First-principles data

(101) face of alpha-cristobalite SiO2 carrying 4.9 hydroxyls per square nanometre as single silanols, N atom (in H2HfI2N; bonded to 2 H and Hf; accepting an H bond from O) of the adsorbed product of the step O-HfI3* + NH3 → O-HfI2(NH2)* + HI (earlier: HfI4 binds at O-H and loses I as HI), adsorbate coverage of 0.61 per nm² by PBEsol ΔSCF on r2SCAN+rVV10 geometries (remark: not checked against measurements; the product may have lower forms) → core-level N 1s binding-energy shift (relative to N bonded to 3 H in gaseous NH3) -1.64 eV